Simulation summary

Q: What does BEEF-vdW give for Nb3Ni2Ta [Fmm2, #42] (on the lattice of TaW3Ni2)?
A: The density of states within about 0.2 eV of the Fermi energy is 1.129 states/eV per atom.